DFT results

According to r2SCAN+rVV10, the W/o-Hf<sub>0.5</sub>Zr<sub>0.5</sub>O<sub>2</sub>/W stack in short circuit ((001)-oriented Pca2_1 film, (110)-oriented metal) (8 cation planes thick, ordered alloy, bcc W strained to fit the film, abrupt single-domain model, polarization counted from cubic fluorite, with W in place of all the outermost cations and 1 O added for each outermost cation at its top interface, polarized toward the top interface, at the interface that the polarization points toward) (remark: not checked against measurements) has an areal number density of film O to electrode W contacts of 24.0 per nm², a minimum distance between O in the film and W in the electrode of 1.98 Å, a mean contact distance between the film's oxygen and the electrode's tungsten atoms of 2.17 Å, a contact density N/A for W(film)–W(electrode) pairs of 29.0 per nm², a nearest film tungsten to electrode tungsten distance of 2.72 Å and a mean interfacial contact distance d(W–W) between film and electrode of 3.36 Å.